Calculated properties

crystal & system & theory & remark & result \\
\hline
gaseous CuGa2(C5H10O2)2(tBu)4 (C5H10O2 has SMILES CC(C)(C[O-])C[O-]) & from the P-1 structure with 3 formula units per primitive unit cell, ordered representation of a disordered crystal & rev-vdW-DF2 & - & dipole moment 1.04 D; mean Cu-O bond length 1.927 Å; mean Ga-O bond length 1.986 Å; mean Ga-C bond length 2.006 Å \\
gaseous Ni(CH2CHCH2)(CH3C(O)O) & - & ωB97X-D3(BJ) & - & dipole moment 1.01 D \\
gaseous BBrF2 & - & ωB97X-D3(BJ) & - & dipole moment 0.25 D \\
gaseous HgI2 & from the P42/nmc polymorph, 2 formula units per primitive cell & rev-vdW-DF2 & - & dipole moment 0.00 D; lowest harmonic wavenumber 49 cm-1 \\
gaseous RhClI2 & - & ωB97X-D3(BJ) & a ground state's spin is unsure & dipole moment 2.08 D \\
gaseous Si(OCH3)2(CH2CH2CH3)(NHSiH2NHSiH2OCH3) & - & ωB97X-D3(BJ) & - & dipole moment 1.29 D \\
gaseous InC6H16NO, the monomer of In2(C2H6NO)2(Et)4 (C2H6NO has SMILES NCC[O-]) & of the crystal in space group P21/c, Z = 2 (primitive cell), hypothetical packing adopted from the Al analogue & rev-vdW-DF2 & - & dipole moment 4.21 D; lowest harmonic wavenumber 32 cm-1 \\
gaseous PtCl4(CO)2 & - & ωB97X-D3(BJ) & - & dipole moment 0.00 D \\
gaseous Ga(C14H23N2O2)(Me)2 (C14H23N2O2 has SMILES CC(C1=NC(C(C)C)CO1)=C1[N-]C(C(C)C)CO1) & from the crystal with space group P212121, 8 formula units per primitive cell, hypothetical packing copied from the Al analogue & rev-vdW-DF2 & - & dipole moment 0.41 D; mean Ga-N bond length 1.988 Å; mean Ga-C bond length 1.984 Å \\
gaseous B(CH3)2(OH) & - & ωB97X-D3(BJ) & - & dipole moment 1.45 D \\
gaseous WH((CH3)3CNH)Cp2 & - & ωB97X-D3(BJ) & - & dipole moment 1.95 D \\
gaseous IrH(C2H5)I(PF3)3 & - & ωB97X-D3(BJ) & - & dipole moment 3.29 D \\